Within r2SCAN meta-GGA, a neutral Ga vacancy in V4GaSnC2 (P-6m2) (Ga-rich) is found to have a defect formation energy of 2.36 eV.
A neutral V_In center in intermetallic Hf2Rh3In2 (R-3m, No. 166) (In-rich) was studied in r2SCAN meta-GGA, where its defect formation energy equals 2.10 eV.
A neutral V_Co center in intermetallic Mn4Co3 (I4/mmm, No. 139) (Co-rich) was studied in r2SCAN meta-GGA, where its defect formation energy equals 2.20 eV.
Within r2SCAN+rVV10, a neutral V_Cd center in MgCd2S3 (magnesium cadmium sulfide) (Cmc2_1, No. 36) (Cd-rich) is found to have a defect formation energy of 4.60 eV.